Calculated properties

crystal; symmetry; system; method; result
orthorhombic YPtSi; Pnma, #62; Zr_Y center, 1-in-8 replacement; DFT (r2SCAN); substitution energy 0.49 eV
tetragonal TiNi3Al4(100) surface; I4/mmm, #139; 3.9 Å thick film; DFT (r2SCAN); surface formation energy 1.81 J m-2